Calculated properties

| Formula | Space group | System | Theory | Remark | Result |
|---|---|---|---|---|---|
| rhombohedral ordered Ta₀.₅Nb₀.₅C | No. 166 | [0001] axis strained uniaxially by +2.25% | PBEsol | - | density of states within about 0.2 eV of the Fermi level 0.339 states/eV per atom; mean Fermi velocity 7.524 10⁵ m/s; energy relative to the unstrained cell 7.686 meV/atom; uniaxial stress, positive in tension 10.12 GPa |
| orthorhombic ordered Sn₀.₅Ge₀.₅O₂ | No. 31 | +1.5% [100] uniaxial strain, lateral dimensions fixed | revPBE+D3 | - | hole mass (harmonic mean over directions) 1.556 m_e |
| InSbNAs | P3m1 | on the lattice of InGaNAs | PBE | - | mean distance to the nearest neighbour 2.270 Å; mean distance from the Sb site to its 3 nearest neighbours 2.182 Å |
| hexagonal close-packed nickel | - | - | PBEsol | doubtful | mean Fermi velocity 1.945 10⁵ m/s |
| InSbS4 | Cmmm | at 6 GPa | PBEsol | - | volume 21.6 Å³/atom |
| trigonal ordered GaSe₀.₅S₀.₅ | No. 156 | -4.5% equibiaxial strain in (0001), other strain components zero | optB88-vdW | - | theoretical band gap 1.42 eV |
| orthorhombic TiWAl | No. 42 | [010] axis strained uniaxially by -2.4% | PET-MAD-S 1.6 (machine-learned potential) | - | volume 15.8 Å³/atom |
| vacancy-ordered double perovskite Rb2SnBr6 | Fm-3m | +1.5% biaxial strain in the (110) plane | PBEsol | doubtful | mean electronic relative permittivity 3.559; long-wavelength refractive index (mean over directions) 1.887 |